Simulation summary

Within r2SCAN+rVV10, Ga2BeO4 in R-3, No. 148 is found to have a mean atomic volume of 11.0 Å^3/atom.
Within HSE06, InGeAsO6 in P312, No. 149 is found to have a mean atomic volume of 10.4 Å^3/atom.